Computed values

α-aluminium fluoride (R-3c), Mo_{Al}
functional: DFT (r2SCAN)
remark: the spin is unsure
Mo site-projected magnetic moment inside the PAW augmentation sphere, defect charge -2: 2.67 μ_B